Calculated properties

## 6H-silicon carbide (P6_3mc), under biaxial strain of +0.8% in the (0001) plane
evGW0@PBEsol results
calculated bandgap: 2.88 eV
measured: unstrained SiC (6H, P63mc): band gap = 3.0 eV (indirect)

## Ti6PtAu (Pm-3)
DFT-r2SCAN results
density of states N(E) averaged over approximately E_F ± 0.2 eV: 1.051 states/eV per atom

## Zr6Ta3Ir2Rh (Cmmm), under biaxial strain of +0.75% in the (100) plane
PET-OMAD-S (machine-learned potential) results
cell volume per atom: 18.5 Å³ per atom

## Sc2O (P6_3mc)
TASK results
density of states N(E) averaged over approximately E_F ± 0.2 eV: 0.823 states/eV per atom

## PtTiCu2 (Cmmm)
optB86b-vdW results
calculated bandgap: 0.00 eV

## bismuth arsenate (BiAsO4) (I4_1/a), under biaxial strain of -0.5% in the (110) plane
DFT-HSE06 results
calculated bandgap: 4.38 eV

## V4C (I41/amd)
DFT-r2SCAN results
cell volume per atom: 11.8 Å³ per atom

## In4NPAs2 (I-4)
PET-OMAD-S+D3(BJ) (machine-learned potential) results
cell volume per atom: 23.1 Å³ per atom

## Ta2WB6 (R-3m)
DFT-r2SCAN results
formation energy from the elements: -0.47 eV atom⁻¹

## PtCuSb2 (P-3m1)
rSCAN results
remark: doubtful: it includes the strain energy of another functional's geometry
formation energy from the elements: -0.26 eV atom⁻¹

## nickel carbodiimide (NiCN2) (R-3m)
DFT-PBEsol results
total magnetic moment per atom: 0.00 μB per atom

## Ga3BP4 (R3m)
optB88-vdW results
CBM effective mass: 0.22 m_e

## CsMgCuSe2 (Cmme)
DFT-PBEsol results
CBM effective mass: 0.37 m_e

## Cs2SrSn2SeS3 (Cm)
DFT-r2SCAN results
cell volume per atom: 33.3 Å³ per atom

## LuZrTi2P2 (I4mm), (001)-plane biaxial strain: +1.5%, cell clamped out of plane
DFT-HSE06 results
density of states N(E) averaged over approximately E_F ± 0.2 eV: 0.513 states/eV per atom
ΔE vs. the undeformed cell: 7.921 meV/atom
avg. in-plane stress (+ = tension): 4.667 GPa

## Sc2SbTe (R3m)
PET-OMat-S (machine-learned potential) results
compression modulus: 62 GPa

## Be2Zn (Fd-3m)
DFT-r2SCAN results
cell volume per atom: 9.8 Å³ per atom

## BaTiN2 (I-42d)
DFT (LDA) results
formation energy from the elements: -1.56 eV atom⁻¹

## Rb2OsO2F4 (C2/m), applied [010]–[100] shear of +0.75%
r2SCAN+D3(BJ)-ATM results
ΔE vs. the undeformed cell: 0.050 meV/atom
τ_shear: 0.133 GPa

## PbZn3S2Te2 (R3m), at the lattice parameters of CdZn3S2Te2
DFT-r2SCAN results
avg. NN distance r_NN: 2.463 angstrom
average nearest-neighbor distance at the 4-coordinate Pb site: 3.000 angstrom

## Sr3Ga3Ge2SbO14 (P321)
r2SCAN+D3(BJ) results
static dielectric constant: 13.2

## Bi3GaSe6 (R3m), at the lattice parameters of Bi3InSe6
r2SCAN+D3(BJ) results
lowest optical-branch frequency at the BZ center (negative for an imaginary mode): -37.47 1/cm

## BaVBiO6 (P312)
r2SCAN0+SOC results
cell volume per atom: 15.3 Å³ per atom

## BaAu2GaGe (I-4m2), under biaxial strain of -2.25% in the (110) plane
PBEsol+D3(BJ) results
cell volume per atom: 21.5 Å³ per atom

## ordered Mg0.25Zn0.75Te (P3m1)
DFT-r2SCAN results
cell volume per atom: 29.8 Å³ per atom

## InGaAlVAs4 (Pm), uniaxial strain ∥ [100]: +0.8%
DFT (LDA) results
maximum site-projected spin moment: 2.236 μB

## CdScS2 (R-3m)
DFT (LDA) results
remark: without LO-TO splitting
maximum zone-center phonon frequency (no LO-TO splitting): 326 1/cm

## Cu2HgPbS4 (I-42m)
PET-MAD-S 1.6 (machine-learned potential) results
compression modulus: 65 GPa

## NaRhS2 (P-3m1)
DFT-HSE06 results
calculated bandgap: 2.14 eV

## TaFeCoPb (F-43m)
r2SCAN+rVV10 results
total magnetic moment per atom: 0.53 μB per atom

## ordered Ba0.5Sr0.5Ga2 (P6/mmm)
SCAN results
remark: doubtful: it includes the strain energy of another functional's geometry
formation energy from the elements: -0.57 eV atom⁻¹

## ordered Sr0.5Ca0.5Cl2 (P4/mmm), superlattice period 1 + 1
DFT-PBEsol results
compression modulus: 41 GPa